Calculated properties

crystal & space group & case & method & result & experiment \\
\hline
tetragonal ordered Hf0.5Zr0.5C(1 1 0) slab & P4/mmm, No. 123 & t_film = 9.4 Å & r2SCAN+SOC & density of states within about 0.2 eV of the Fermi level 0.124 states/eV per atom & - \\
NiAl & P6/mmm & (10-11) surface, 10.5 Å film & LDA & density of states within about 0.2 eV of the Fermi level 0.528 states/eV per atom & - \\
monoclinic AgIn(1 0 0) slab & C2/m, No. 12 & t_film = 11.9 Å & optB88-vdW & density of states within about 0.2 eV of the Fermi level 0.332 states/eV per atom & - \\
CsCl-type YCu(1 1 0) slab & - & t_film = 9.7 Å & PBEsol & density of states within about 0.2 eV of the Fermi level 0.845 states/eV per atom & - \\
rhombohedral ferric oxide (Fe2O3) & R-3c, No. 167 & - & LDA & density of states within about 0.2 eV of the Fermi level 0.826 states/eV per atom; spin polarisation near the Fermi level -96.91 %; largest spin moment on one atom 0.867 μB & ordered moment = 5 μB (α, corundum, for Fe) \\
tetragonal SnCuO2 & P4mm, No. 99 & - & revPBE+D3(BJ) & density of states within about 0.2 eV of the Fermi level 0.386 states/eV per atom; mean Fermi velocity 3.601 10⁵ m/s & - \\
rhombohedral SnHgSeTe & R3m, No. 160 & free-standing 2D crystal, 4-layer slab & PBEsol+D3 & density of states within about 0.2 eV of the Fermi level 0.171 states/eV per atom & - \\
hexagonal NbCu(10-10) slab & P6_3/mmc, No. 194 & t_film = 3.4 Å & PBEsol & density of states within about 0.2 eV of the Fermi level 2.441 states/eV per atom & - \\
HfTiSi2 & P21/m & - & revPBE & density of states within about 0.2 eV of the Fermi level 0.280 states/eV per atom & - \\
orthorhombic titanium monosilicide (TiSi) & Cmmm, No. 65 & (0 1 0) face, t_film = 4.2 Å & PBE & density of states within about 0.2 eV of the Fermi level 0.561 states/eV per atom & - \\
rhombohedral bismuth(0001) slab & R-3m, No. 166 & t_film = 11.6 Å & LDA & density of states within about 0.2 eV of the Fermi level 0.136 states/eV per atom & - \\
trigonal MnPdTe2(11-20) slab & P-3m1, No. 164 & t_film = 4.1 Å & PBEsol & density of states within about 0.2 eV of the Fermi level 0.645 states/eV per atom; spin polarisation near the Fermi level 68.75 %; largest spin moment on one atom 3.425 μB & - \\